DFT results

Within r²SCAN shifted to the HSE06 gap, tetragonal Cu2ZnSiSe4 in I-42m, tetragonal is found to have a theoretical absorption onset energy minus bandgap of 0.05 eV, a direct-transition absorption onset at α = 10 × 10⁴ cm⁻¹ of 2.65 eV, a coefficient of direct absorption for 589 nm light of 3.9 per μm and a theoretical maximum power conversion efficiency of a 0.5 μm thick solar cell from direct absorption of 28.0 %.
monoclinic Li3Ni4O8 (lithium nickel oxide) in C2/m, monoclinic was studied in r²SCAN+U shifted to the HSE06 gap, where its theoretical absorption onset energy minus bandgap equals 0.46 eV, its direct-transition absorption onset at α = 10 × 10⁴ cm⁻¹ equals 2.32 eV, its coefficient of direct absorption for 589 nm light equals 0.00 per μm and its theoretical maximum power conversion efficiency of a 0.5 μm thick solar cell from direct absorption equals 13.2 %.
orthorhombic CrSbSe3 in Pnma, orthorhombic was studied in r²SCAN+rVV10 shifted to the HSE06 gap, where its theoretical absorption onset energy minus bandgap equals 0.40 eV, its direct-transition absorption onset at α = 10 × 10⁴ cm⁻¹ equals 1.89 eV, its coefficient of direct absorption for 589 nm light equals 29 per μm and its theoretical maximum power conversion efficiency of a 0.5 μm thick solar cell from direct absorption equals 21.4 %.
Within r²SCAN shifted to the HSE06 gap + SOC, monoclinic Ba2MgUS6 (barium magnesium uranium sulfide) in P21/c, monoclinic is found to have a theoretical absorption onset energy minus bandgap of 0.10 eV, a direct-transition absorption onset at α = 10 × 10⁴ cm⁻¹ of 2.63 eV, a coefficient of direct absorption for 589 nm light of 4.5 per μm and a theoretical maximum power conversion efficiency of a 0.5 μm thick solar cell from direct absorption of 21.6 %.
Within r²SCAN+rVV10 shifted to the HSE06 gap, trigonal Rb2Gd2TeS3 in P3m1, trigonal is found to have a theoretical absorption onset energy minus bandgap of 0.68 eV, a direct-transition absorption onset at α = 10 × 10⁴ cm⁻¹ of 2.66 eV, a coefficient of direct absorption for 589 nm light of 0.31 per μm and a theoretical maximum power conversion efficiency of a 0.5 μm thick solar cell from direct absorption of 13.6 %.
triclinic C10H6F2N4 in P-1, triclinic was studied in r²SCAN+rVV10 shifted to the HSE06 gap, where its theoretical absorption onset energy minus bandgap equals 0.04 eV, its direct-transition absorption onset at α = 10 × 10⁴ cm⁻¹ equals 2.45 eV, its coefficient of direct absorption for 589 nm light equals 0.00 per μm and its theoretical maximum power conversion efficiency of a 0.5 μm thick solar cell from direct absorption equals 12.6 %.
monoclinic CdAsSe2Cl in C2/m, monoclinic was studied in r²SCAN+rVV10 shifted to the HSE06 gap, where its theoretical absorption onset energy minus bandgap equals 0.48 eV, its direct-transition absorption onset at α = 10 × 10⁴ cm⁻¹ equals 2.43 eV, its coefficient of direct absorption for 589 nm light equals 1.4 per μm and its theoretical maximum power conversion efficiency of a 0.5 μm thick solar cell from direct absorption equals 18.5 %.
tetragonal Cs2PaSeI5 in I4mm, tetragonal was studied in r²SCAN shifted to the HSE06 gap + SOC, where its theoretical absorption onset energy minus bandgap equals 0.17 eV, its direct-transition absorption onset at α = 10 × 10⁴ cm⁻¹ equals 3.29 eV, its coefficient of direct absorption for 589 nm light equals 0.00 per μm and its theoretical maximum power conversion efficiency of a 0.5 μm thick solar cell from direct absorption equals 11.3 %.